First-principles data

We ran vdW-DF3-opt1 on Ta2WB2 [P4/mbm] and found that its density of states N(E) averaged over approximately E_F ± 0.2 eV is 0.234 states/eV per atom. When the (100) surface of LaIn6 [#125] (slab thickness = 9.8 Å) is calculated with DFT (r2SCAN) (remark: doubtful), the density of states N(E) averaged over approximately E_F ± 0.2 eV is 0.496 states/eV per atom. We ran DFT (r2SCAN) on the (110) surface of TiRhCu [I4mm] (4.4 Å film) and found that its density of states N(E) averaged over approximately E_F ± 0.2 eV is 0.875 states/eV per atom. When the (110) surface of Cu4Zn4Al [#139] (slab thickness = 11.0 Å) is calculated with DFT-PBEsol (remark: doubtful), the density of states N(E) averaged over approximately E_F ± 0.2 eV is 0.268 states/eV per atom. When the (11-20) surface of LaAu2AgAl2 [#164] (slab thickness = 11.0 Å) is calculated with DFT (LDA), the density of states N(E) averaged over approximately E_F ± 0.2 eV is 0.510 states/eV per atom. We ran HISS on the (100) surface of TiCo2NiSi2 [#31] (slab thickness = 5.4 Å) and found that its density of states N(E) averaged over approximately E_F ± 0.2 eV is 0.371 states/eV per atom. When the (010) surface of SnSi3CGe3 [Amm2] (8.2 Å film) is calculated with DFT (r2SCAN), the density of states N(E) averaged over approximately E_F ± 0.2 eV is 0.346 states/eV per atom. We ran hybrid DFT (HSE06) on the (110) surface of SrAuAg [Pnma] (4.0 Å film) and found that its density of states N(E) averaged over approximately E_F ± 0.2 eV is 0.213 states/eV per atom.